First-principles data

Cu8Al7RhO16 (space group R-3m), (01-12) surface by r²SCAN → E$_{surf}$ 1.10 J/m2
CoNiSb$_6$ (space group #12), (0 0 1)-oriented surface, spin-restricted by r²SCAN+rVV10 → E$_{surf}$ 0.92 J/m2
Ta5N6 (space group P63/mcm), (21-30) surface by r²SCAN → E$_{surf}$ 2.43 J/m2
Cd$_2$SiS$_4$ (space group #121), (1 0 1)-oriented surface by r²SCAN → E$_{surf}$ 0.32 J/m2
ordered Sn$_{0.5}$Ge$_{0.5}$O$_2$ (space group #65), (1 0 0)-oriented surface by r²SCAN → E$_{surf}$ 1.35 J/m2
PbMg$_3$Zn$_{12}$Te$_{16}$ (space group #119), (0 0 1)-oriented surface by r²SCAN → E$_{surf}$ 0.38 J/m2
WNi (space group #11), (1 0 -1)-oriented surface, spin-restricted by r²SCAN → E$_{surf}$ 2.98 J/m2
V$_6$O$_{11}$ (space group #2), (1 1 0)-oriented surface by r²SCAN+U → E$_{surf}$ 1.01 J/m2
MnSc2O4 (space group Fd-3m), (311) surface by r²SCAN → E$_{surf}$ 1.50 J/m2
TaBeGa (space group #74), (1 1 0)-oriented surface by r²SCAN → E$_{surf}$ 2.46 J/m2
Pb7CdZr4Ti4O24 (space group Fmm2), (010) surface by r²SCAN → E$_{surf}$ 1.00 J/m2
TiMo$_3$As$_4$ (space group #6), (1 0 1)-oriented surface by r²SCAN+rVV10 → E$_{surf}$ 1.53 J/m2
BeZnSn$_2$As$_4$ (space group #82), (1 0 0)-oriented surface by r²SCAN+rVV10 → E$_{surf}$ 0.96 J/m2
TiRh3Zn2 (space group P-3m1), (11-20) surface by r²SCAN+rVV10 → E$_{surf}$ 2.37 J/m2
La$_4$Mg$_3$Sn (space group #166), (11-20)-oriented surface by r²SCAN+rVV10 → E$_{surf}$ 0.91 J/m2
A15 Mo$_3$Sn (space group #223), (1 1 0)-oriented surface by GGA-PBEsol → E$_{surf}$ 2.52 J/m2
Sr$_3$PbO$_4$ (space group #221), (1 0 0)-oriented surface by r²SCAN → E$_{surf}$ 0.49 J/m2
Au$_2$SnTeS$_2$ (space group #44), (0 5 1)-oriented surface by r²SCAN+rVV10 → E$_{surf}$ 0.29 J/m2
cubic PbZrO3 (space group Pm-3m), (100) surface by r²SCAN → E$_{surf}$ 0.67 J/m2
Ir$_7$Al (space group #225), (3 3 1)-oriented surface by r²SCAN → E$_{surf}$ 2.74 J/m2
Ga$_7$Re(BF$_4$)$_8$ (space group #1), (1 0 0)-oriented surface by r²SCAN → E$_{surf}$ 0.14 J/m2
Hf$_5$Sn$_3$B (space group #193), (10-10)-oriented surface by r²SCAN → E$_{surf}$ 1.42 J/m2
Ti$_2$Rh$_5$Ga (space group #55), (0 3 1)-oriented surface by r²SCAN → E$_{surf}$ 2.41 J/m2
RaAg (space group #194), (0001)-oriented surface by r²SCAN+rVV10 → E$_{surf}$ 0.26 J/m2
ZnSnBiAs (space group #160), (10-11)-oriented surface by RPBE → E$_{surf}$ 0.22 J/m2
Zr$_2$Zn$_2$In (space group #127), (2 2 1)-oriented surface by r²SCAN → E$_{surf}$ 1.71 J/m2
Sr$_2$Mg$_2$Ga$_{15}$ (space group #166), (0001)-oriented surface by r²SCAN → E$_{surf}$ 0.50 J/m2
W$_2$Mo (space group #69), (1 1 3)-oriented surface by r²SCAN → E$_{surf}$ 3.35 J/m2
Ca$_2$Mg (space group #62), (1 0 0)-oriented surface by r²SCAN+rVV10 → E$_{surf}$ 0.65 J/m2
CuMgGaTe$_3$ (space group #8), (0 1 0)-oriented surface by r²SCAN+rVV10 → E$_{surf}$ 0.45 J/m2
copper metagermanate (space group #14), (1 0 -2)-oriented surface by r²SCAN+U+rVV10 → E$_{surf}$ 0.92 J/m2
Mo$_{12}$CrSi$_{23}$ (space group #1), (0 1 1)-oriented surface by r²SCAN → E$_{surf}$ 2.07 J/m2